AuScSe2 (space group R3m, No. 160) / r2SCAN / computed E_g (direct) 1.208 eV